First-principles data

Q: What does ωB97M-V//r2SCAN+rVV10 give for the reaction O-[C4H12NSi]* + HfCp(OMe)3 → O-Hf(C5H5)(OMe)2* + [C4H12NSi]OMe (HfCp(OMe)3 = (cyclopentadienyl)trimethoxohafnium) at a full inhibitor layer of bis(dimethylamino)dimethylsilane (bound by SiMe2(NMe2)2 + H* → SiC4H12N* + C2H7N; 2.1 per nm²), less one molecule per cell, on amorphous SiO₂ film surface with an areal OH density of 4.1/nm² (simulation cell cross-section 1.45 nm²) (remark: not checked against measurements; one patch of a glass that a learned potential made; the reference layer relaxed to a lower form; the slab has a lower form)?
A: The reaction energy from the separated reactants to the adsorbed products is -0.40 eV and the ΔE, separated reactants → separated products is -0.14 eV.